{"formula": "K₂OsF₆", "sg": "P3̄m1, no. 164", "xc": "HSE06", "computed direct gap Eg^dir [eV]": 2.31}